Relaxed structures from a DFT study of interstitial Cu at the Sb core of the 30° Shockley partial in AlSb (F-43m)

They can include metastable forms and reference structures, such as a clean host or a free molecule. Learned potentials proposed many of the starting structures, and made any amorphous part.

The defect in the dipole's cell (Al288CuSb288, charge -1), relaxed in r2SCAN:
577
Lattice="23.3494 -21.4254 1.0394 22.1577 21.4254 -0.9375 0 0 17.4789" pbc="T T T"
Sb 13.609 10.242 -0.403
Al 16.151 11.126 -0.264
Al 31.298 11.148 -0.326
Sb 18.73 6.679 -0.215
Sb 26.313 6.673 -0.178
Al 21.259 7.563 -0.177
Al 28.827 7.56 -0.236
Sb 21.23 10.237 -0.19
Sb 28.794 10.23 -0.239
Al 23.756 11.126 -0.184
Sb 16.178 13.808 -0.234
Al 18.717 14.694 -0.155
Al 26.279 14.694 -0.176
Al 18.798 4.005 -0.143
Al 26.388 4.001 -0.118
Sb 23.758 13.8 -0.144
Sb 18.778 17.37 -0.062
Sb 26.307 17.368 -0.091
Al 16.555 0.439 0.029
Al 24.029 0.436 0.037
Al 21.313 18.278 -0.033
Sb 14.092 -0.49 0.059
Al 14.141 -3.166 0.286
Al 29.268 -3.117 0.252
Sb 31.911 -7.558 0.419
Sb 34.464 -3.908 0.415
Al 11.692 -6.865 0.502
Al 34.444 -6.613 0.522
Sb 11.711 -4.239 0.512
Sb 9.139 -7.623 0.648
Al 6.66 -3.144 0.779
Al 37.025 -3.064 0.911
Sb 6.707 -0.455 0.965
Al 4.252 0.477 1.052
Sb 44.843 -0.465 1.172
Al 42.36 0.45 1.235
Sb 4.601 3.138 1.321
Sb 37.195 -0.404 1.368
Al 7.178 3.989 1.398
Sb 7.236 6.676 1.496
Al 37.578 4.081 1.624
Sb 37.619 6.742 1.671
Al 9.786 7.543 1.682
Sb 12.44 3.059 1.806
Sb 35.07 3.261 1.812
Al 32.586 7.622 1.806
Sb 32.57 10.28 1.833
Al 12.342 11.167 1.757
Al 14.965 3.995 1.944
Sb 14.911 6.675 1.861
Sb 30.094 6.681 1.941
Sb 17.429 10.243 1.934
Sb 10.427 -0.688 1.988
Al 30.158 4.005 2.005
Sb 22.529 6.674 2.015
Al 17.447 7.565 1.955
Al 25.05 7.561 2.007
Sb 25.016 10.234 1.997
Al 19.963 11.128 1.992
Al 27.535 11.122 1.954
Sb 19.976 13.805 2.032
Sb 27.528 13.792 1.991
Sb 32.742 -0.451 2.119
Sb 20.08 3.114 2.065
Sb 27.653 3.109 2.071
Al 22.6 4.001 2.079
Al 22.505 14.697 2.051
Sb 22.551 17.372 2.142
Al 25.075 18.28 2.115
Sb 17.78 -0.459 2.244
Sb 25.305 -0.458 2.228
Al 12.82 0.42 2.201
Al 20.269 0.445 2.222
Al 27.814 0.437 2.185
Sb 20.385 -18.296 2.397
Al 22.904 -17.387 2.361
Sb 22.983 -14.711 2.442
Sb 22.933 -4.015 2.379
Al 17.888 -3.131 2.392
Al 25.453 -3.129 2.382
Al 17.971 -13.804 2.51
Al 25.51 -13.816 2.452
Sb 17.977 -11.134 2.54
Sb 25.542 -11.14 2.482
Al 28.076 -10.258 2.532
Al 20.493 -10.248 2.487
Sb 20.473 -7.576 2.472
Sb 28.071 -7.58 2.5
Al 15.432 -6.71 2.539
Al 22.991 -6.688 2.451
Sb 15.391 -4.038 2.478
Sb 30.564 -4.01 2.479
Al 33.09 -3.075 2.531
Al 30.604 -6.687 2.579
Al 10.422 -3.29 2.64
Al 35.056 0.722 2.619
Sb 33.164 -11.183 2.682
Al 12.947 -10.311 2.668
Sb 12.944 -7.66 2.69
Sb 35.714 -7.559 2.739
Al 7.882 -6.74 2.851
Sb 7.892 -4.077 2.923
Al 38.264 -6.703 2.981
Sb 38.321 -4.023 3.072
Al 8.175 0.393 3.076
Al 40.884 -3.146 3.175
Sb 3.023 -0.46 3.215
Al 0.545 0.46 3.288
Sb 41.141 -0.477 3.412
Al 38.646 0.396 3.513
Sb 8.507 3.046 3.56
Sb 38.798 3.097 3.757
Al 11.066 3.917 3.906
Sb 11.071 6.619 3.897
Al 36.363 7.631 3.874
Al 33.868 4.187 4.008
Sb 33.828 6.827 4.001
Al 13.609 7.548 4.019
Sb 13.612 10.245 3.968
Al 31.309 11.146 4.039
Al 28.832 7.572 4.13
Sb 28.798 10.243 4.129
Al 16.152 11.135 4.108
Sb 16.174 13.819 4.141
Sb 16.264 3.109 4.172
Sb 31.427 3.112 4.178
Al 18.794 4.006 4.231
Al 26.384 4 4.249
Sb 18.729 6.68 4.156
Sb 26.318 6.674 4.19
Al 21.259 7.564 4.194
Sb 21.233 10.239 4.179
Al 23.759 11.129 4.186
Sb 23.767 13.805 4.223
Al 18.716 14.699 4.222
Al 26.288 14.701 4.19
Al 31.524 0.415 4.329
Sb 23.873 3.109 4.275
Sb 18.774 17.376 4.323
Sb 26.332 17.377 4.269
Al 21.313 18.281 4.346
Sb 14.016 -0.463 4.447
Sb 21.52 -0.451 4.426
Sb 29.026 -0.459 4.411
Al 16.501 0.441 4.398
Al 24.028 0.437 4.4
Sb 24.15 -18.289 4.536
Al 26.688 -17.383 4.545
Al 19.14 -17.4 4.603
Sb 26.773 -14.707 4.636
Al 21.729 -13.823 4.638
Sb 24.261 -7.58 4.644
Sb 19.145 -4.013 4.589
Sb 26.734 -4.022 4.589
Al 14.111 -3.143 4.648
Al 21.655 -3.123 4.552
Al 29.258 -3.121 4.63
Sb 19.212 -14.721 4.677
Al 29.317 -13.832 4.705
Sb 21.751 -11.146 4.668
Sb 29.358 -11.147 4.727
Al 24.274 -10.255 4.665
Al 16.715 -10.245 4.734
Sb 16.691 -7.576 4.726
Al 19.203 -6.686 4.656
Al 26.789 -6.696 4.671
Al 31.898 -10.257 4.843
Sb 31.915 -7.56 4.788
Sb 34.481 -3.91 4.78
Sb 14.204 -11.135 4.852
Al 11.663 -6.753 4.86
Al 34.45 -6.616 4.889
Sb 11.637 -4.093 4.864
Sb 9.142 -7.617 5.013
Al 6.689 -3.131 5.142
Al 35.11 0.721 5.234
Al 37.062 -3.102 5.261
Sb 6.804 -0.438 5.252
Al 4.319 0.466 5.373
Sb 44.826 -0.461 5.578
Al 42.326 0.445 5.649
Sb 37.419 -0.476 5.721
Sb 4.611 3.131 5.676
Al 7.182 3.978 5.705
Sb 7.24 6.666 5.849
Al 37.602 4.083 5.958
Sb 37.628 6.744 6.027
Al 9.786 7.541 6.044
Sb 35.113 3.238 6.135
Al 12.343 11.168 6.128
Sb 10.317 -0.677 6.15
Sb 12.429 3.076 6.171
Sb 14.901 6.664 6.237
Al 32.581 7.646 6.212
Sb 32.565 10.305 6.223
Al 30.149 4.017 6.342
Sb 30.09 6.693 6.31
Al 17.443 7.558 6.327
Sb 17.429 10.238 6.302
Al 27.537 11.127 6.325
Sb 20.079 3.114 6.435
Sb 27.646 3.113 6.439
Al 15 3.983 6.355
Al 22.601 4 6.45
Sb 22.53 6.674 6.386
Al 25.051 7.562 6.375
Sb 25.018 10.236 6.367
Al 19.965 11.125 6.362
Sb 19.986 13.802 6.399
Sb 27.529 13.798 6.362
Al 22.516 14.699 6.419
Sb 32.959 -0.392 6.473
Sb 22.577 17.375 6.507
Al 25.106 18.285 6.482
Sb 25.277 -0.461 6.606
Sb 17.723 -0.449 6.627
Al 12.715 0.357 6.62
Al 20.233 0.443 6.593
Al 27.774 0.439 6.579
Al 22.906 -17.392 6.737
Sb 22.927 -4.016 6.749
Sb 20.382 -18.299 6.774
Sb 22.985 -14.715 6.815
Al 25.513 -13.818 6.825
Sb 20.47 -7.575 6.84
Al 22.989 -6.688 6.821
Sb 15.361 -4.017 6.847
Sb 30.59 -3.99 6.843
Al 17.865 -3.122 6.762
Al 25.446 -3.13 6.753
Al 17.977 -13.8 6.875
Sb 17.979 -11.131 6.907
Sb 25.548 -11.141 6.853
Al 28.082 -10.255 6.901
Al 20.494 -10.246 6.856
Sb 28.083 -7.574 6.869
Al 15.414 -6.688 6.91
Al 30.618 -6.673 6.947
Al 33.121 -3.042 6.889
Al 12.927 -10.244 7.042
Sb 33.164 -11.186 7.052
Sb 12.902 -7.574 7.063
Sb 35.711 -7.559 7.112
Al 10.388 -3.174 7.079
Al 7.883 -6.733 7.216
Sb 7.894 -4.073 7.296
Cu 10.456 1.603 7.311
Al 38.258 -6.699 7.362
Al 8.164 0.397 7.447
Sb 38.304 -4.018 7.469
Al 40.865 -3.136 7.555
Sb 3.124 -0.456 7.576
Al 0.629 0.454 7.647
Sb 41.048 -0.458 7.824
Al 38.546 0.475 7.965
Sb 8.429 3.125 7.957
Sb 38.782 3.149 8.137
Al 36.362 7.618 8.228
Al 11.095 3.946 8.347
Al 33.865 4.063 8.349
Sb 11.065 6.636 8.273
Sb 13.612 10.246 8.339
Sb 33.852 6.734 8.356
Al 13.611 7.55 8.4
Al 31.302 11.179 8.415
Sb 31.39 3.137 8.534
Sb 18.726 6.678 8.528
Al 28.83 7.573 8.503
Sb 28.799 10.248 8.501
Al 16.155 11.129 8.477
Sb 16.183 13.811 8.506
Al 31.605 0.474 8.615
Sb 16.272 3.1 8.57
Sb 23.875 3.11 8.646
Al 18.799 4.003 8.605
Al 26.388 4.005 8.62
Sb 26.316 6.679 8.561
Al 21.257 7.564 8.564
Sb 21.234 10.239 8.55
Al 23.76 11.131 8.557
Sb 23.771 13.808 8.597
Al 18.723 14.696 8.585
Al 26.294 14.706 8.566
Sb 29.099 -0.45 8.743
Sb 18.79 17.372 8.678
Sb 26.34 17.383 8.65
Al 21.33 18.279 8.706
Sb 21.507 -0.454 8.787
Al 16.424 0.429 8.799
Al 24.011 0.438 8.773
Sb 24.176 -18.292 8.903
Al 26.715 -17.388 8.915
Al 21.646 -3.125 8.919
Sb 13.916 -0.469 8.884
Al 19.142 -17.393 8.977
Sb 19.212 -14.715 9.046
Sb 26.782 -14.712 9.006
Al 21.73 -13.821 9.008
Sb 21.754 -11.144 9.036
Al 24.277 -10.253 9.034
Sb 24.266 -7.577 9.01
Al 19.196 -6.688 9.02
Al 26.794 -6.692 9.037
Sb 19.134 -4.015 8.951
Sb 26.743 -4.016 8.953
Al 14.096 -3.136 9.037
Al 29.27 -3.117 8.991
Al 29.325 -13.841 9.069
Sb 29.361 -11.154 9.093
Al 16.709 -10.248 9.098
Sb 16.682 -7.578 9.086
Sb 14.195 -11.14 9.197
Al 31.899 -10.259 9.213
Sb 31.912 -7.563 9.158
Sb 34.464 -3.911 9.154
Al 11.632 -6.662 9.257
Al 34.444 -6.615 9.262
Sb 11.592 -3.982 9.302
Sb 9.133 -7.586 9.392
Al 6.708 -3.144 9.527
Al 37.024 -3.066 9.65
Sb 6.928 -0.462 9.662
Al 4.421 0.451 9.761
Sb 44.875 -0.465 9.913
Al 42.384 0.449 9.976
Sb 37.189 -0.406 10.108
Sb 4.631 3.128 10.054
Al 7.185 4.009 10.203
Sb 7.244 6.69 10.227
Al 37.577 4.081 10.357
Sb 37.619 6.742 10.395
Al 9.794 7.547 10.44
Sb 35.069 3.262 10.549
Al 32.586 7.633 10.543
Al 12.345 11.17 10.5
Sb 12.414 3.036 10.579
Sb 14.903 6.663 10.612
Sb 32.567 10.293 10.57
Al 14.944 3.978 10.71
Al 30.159 4.01 10.743
Sb 30.095 6.686 10.678
Al 17.44 7.559 10.7
Al 25.05 7.564 10.746
Sb 17.428 10.24 10.675
Sb 25.019 10.237 10.737
Al 19.963 11.128 10.732
Al 27.537 11.13 10.696
Sb 27.534 13.801 10.739
Sb 20.08 3.112 10.808
Sb 27.654 3.111 10.808
Al 22.6 4 10.819
Sb 22.529 6.674 10.755
Sb 19.982 13.806 10.771
Al 22.513 14.702 10.79
Sb 32.74 -0.453 10.857
Al 27.815 0.438 10.918
Sb 22.57 17.379 10.881
Al 25.1 18.289 10.857
Sb 17.732 -0.457 10.982
Sb 25.307 -0.458 10.955
Al 20.234 0.441 10.953
Sb 20.398 -18.297 11.136
Al 22.919 -17.392 11.099
Sb 22.931 -4.015 11.111
Al 17.864 -3.128 11.131
Al 25.451 -3.129 11.117
Al 12.592 0.374 11.074
Sb 22.99 -14.716 11.181
Al 17.972 -13.803 11.244
Al 25.517 -13.821 11.193
Sb 25.546 -11.145 11.221
Al 20.494 -10.247 11.222
Sb 20.472 -7.575 11.202
Sb 28.074 -7.585 11.237
Al 22.991 -6.688 11.186
Sb 15.364 -4.027 11.218
Sb 30.565 -4.012 11.217
Sb 17.977 -11.133 11.27
Al 28.08 -10.263 11.268
Al 15.416 -6.696 11.277
Al 30.606 -6.689 11.318
Al 33.09 -3.076 11.27
Sb 33.167 -11.18 11.424
Al 12.928 -10.255 11.39
Sb 12.906 -7.588 11.405
Al 35.051 0.723 11.356
Sb 35.716 -7.557 11.479
Al 7.887 -6.721 11.606
Al 10.393 -3.106 11.574
Al 38.266 -6.702 11.72
Sb 7.908 -4.063 11.692
Sb 38.323 -4.022 11.81
Al 40.887 -3.145 11.91
Sb 3.122 -0.45 11.933
Al 8.138 0.437 11.91
Al 0.617 0.452 12.012
Sb 41.141 -0.475 12.141
Al 38.646 0.399 12.246
Sb 10.485 -0.582 12.327
Sb 8.47 3.089 12.355
Sb 38.8 3.099 12.489
Al 36.363 7.626 12.592
Al 11.055 3.905 12.687
Al 33.867 4.186 12.743
Sb 11.069 6.612 12.653
Sb 33.827 6.826 12.734
Sb 13.611 10.245 12.71
Al 13.602 7.548 12.769
Al 16.151 11.134 12.848
Al 31.308 11.142 12.782
Sb 16.268 3.096 12.92
Sb 31.425 3.111 12.914
Sb 18.727 6.676 12.898
Sb 26.318 6.673 12.928
Al 21.256 7.562 12.934
Al 28.832 7.57 12.869
Sb 21.232 10.237 12.918
Sb 28.797 10.239 12.869
Al 23.757 11.128 12.926
Sb 16.175 13.819 12.879
Al 26.286 14.701 12.937
Sb 23.876 3.108 13.013
Al 18.79 4.002 12.973
Al 26.386 3.999 12.987
Sb 23.765 13.804 12.965
Al 18.716 14.7 12.959
Sb 26.327 17.377 13.024
Sb 21.53 -0.453 13.139
Sb 29.024 -0.459 13.147
Al 24.035 0.436 13.126
Al 31.522 0.414 13.066
Sb 18.775 17.377 13.059
Al 21.314 18.283 13.078
Sb 14.022 -0.477 13.241
Al 16.504 0.428 13.18
Sb 24.169 -18.293 13.274
Al 19.143 -17.4 13.337
Al 26.708 -17.393 13.287
Sb 19.148 -4.018 13.313
Sb 26.733 -4.024 13.324
Al 21.656 -3.125 13.283
Sb 19.212 -14.72 13.412
Sb 26.782 -14.714 13.375
Al 21.73 -13.824 13.373
Al 29.322 -13.83 13.448
Sb 21.751 -11.146 13.403
Al 24.275 -10.256 13.402
Sb 16.694 -7.583 13.448
Sb 24.261 -7.581 13.379
Al 19.205 -6.689 13.385
Al 26.789 -6.699 13.407
Al 14.111 -3.149 13.418
Al 29.257 -3.122 13.367
Sb 14.205 -11.141 13.549
Sb 29.359 -11.145 13.466
Al 16.717 -10.25 13.464
Sb 31.916 -7.559 13.528
Sb 34.481 -3.908 13.519
Al 31.9 -10.255 13.585
Al 11.672 -6.774 13.645
Al 34.45 -6.614 13.628
Sb 11.649 -4.129 13.674
Sb 9.144 -7.624 13.762
Al 6.684 -3.132 13.897
Al 37.063 -3.099 13.998
Al 35.108 0.723 13.971
Sb 6.805 -0.446 14.055
Al 4.333 0.464 14.162
Sb 44.837 -0.458 14.284
Al 42.333 0.447 14.37
Sb 4.611 3.136 14.433
Sb 37.418 -0.472 14.456
Al 7.173 4.013 14.514
Sb 7.237 6.694 14.604
Al 37.602 4.085 14.69
Sb 37.626 6.745 14.754
Al 9.79 7.545 14.8
Sb 12.394 3.014 14.929
Sb 35.112 3.238 14.872
Al 12.342 11.172 14.868
Sb 14.896 6.647 14.976
Sb 30.088 6.684 15.048
Al 32.579 7.631 14.95
Sb 17.424 10.232 15.041
Sb 32.568 10.286 14.96
Al 14.933 3.956 15.063
Al 30.148 4.01 15.081
Sb 22.531 6.673 15.123
Al 17.433 7.55 15.066
Al 25.051 7.559 15.113
Sb 25.014 10.231 15.106
Al 19.959 11.121 15.1
Al 27.533 11.116 15.066
Sb 19.978 13.797 15.138
Sb 27.521 13.784 15.106
Sb 32.957 -0.391 15.212
Sb 20.088 3.114 15.172
Sb 27.645 3.109 15.178
Al 22.606 4.001 15.188
Al 22.506 14.695 15.158
Sb 22.557 17.371 15.247
Al 25.079 18.283 15.224
Sb 17.809 -0.463 15.348
Sb 25.277 -0.463 15.339
Al 20.291 0.445 15.323
Al 27.774 0.436 15.316
Al 12.643 0.358 15.396
Sb 20.383 -18.297 15.509
Al 22.908 -17.392 15.47
Sb 22.928 -4.017 15.482
Al 17.893 -3.135 15.499
Al 25.447 -3.132 15.489
Sb 22.985 -14.714 15.551
Al 17.976 -13.802 15.609
Al 25.514 -13.819 15.561
Sb 17.978 -11.133 15.64
Sb 25.546 -11.141 15.59
Al 28.081 -10.255 15.641
Al 20.494 -10.248 15.592
Sb 20.471 -7.576 15.573
Sb 28.082 -7.574 15.608
Al 15.438 -6.717 15.647
Al 22.989 -6.69 15.556
Sb 15.399 -4.048 15.581
Sb 30.589 -3.988 15.582
Al 33.121 -3.041 15.628
Al 30.616 -6.672 15.686
Sb 33.165 -11.181 15.795
Al 12.949 -10.322 15.765
Sb 12.954 -7.678 15.778
Sb 35.711 -7.555 15.852
Al 10.401 -3.305 15.907
Al 7.875 -6.755 15.963
Al 38.258 -6.697 16.1
Sb 7.872 -4.098 16.052
Sb 38.303 -4.016 16.207
Al 40.863 -3.133 16.29
Sb 3.058 -0.458 16.313
Al 7.988 0.456 16.298
Al 0.58 0.46 16.379
Sb 10.373 -0.684 16.478
Sb 41.049 -0.455 16.549
Al 38.545 0.479 16.698
Sb 8.458 3.092 16.698
Sb 38.778 3.155 16.875
Al 11.057 3.899 17.04
Sb 11.065 6.607 17.015
Al 36.37 7.594 16.971
Al 33.865 4.057 17.089
Sb 33.853 6.726 17.096
Al 13.601 7.545 17.13
Sb 16.277 3.102 17.278
Sb 31.389 3.134 17.275
Al 31.603 0.471 17.356
Sb 23.876 3.108 17.386
Sb 21.532 -0.456 17.531
Sb 29.094 -0.45 17.485
Sb 24.158 -18.289 17.645
Al 19.139 -17.391 17.713
Al 26.694 -17.383 17.657
Sb 26.776 -14.707 17.746
Al 21.727 -13.819 17.744
Sb 24.263 -7.576 17.749
Sb 19.153 -4.024 17.693
Sb 26.74 -4.015 17.693
Al 21.66 -3.127 17.66
Sb 19.208 -14.713 17.785
Al 29.32 -13.832 17.822
Sb 21.751 -11.142 17.774
Sb 29.357 -11.147 17.839
Al 16.715 -10.262 17.84
Al 24.275 -10.252 17.772
Sb 16.698 -7.593 17.829
Al 19.208 -6.695 17.762
Al 26.792 -6.691 17.777
Sb 14.208 -11.172 17.942
Al 31.896 -10.254 17.953
